SevenNet-l3i5+D3(BJ) (machine-learned potential) predicts that B4Se4Cl3F (Amm2, #38) has a maximum zone-centre vibrational frequency of the computational cell of 1209 cm-1.